Simulation summary

1. KEuSiS4 (P21, no. 4): revPBE Eu spin magnetic moment m_s 6.40 μB
2. EuRu4Sb12 (Im-3): HSE Eu spin magnetic moment m_s 6.97 μB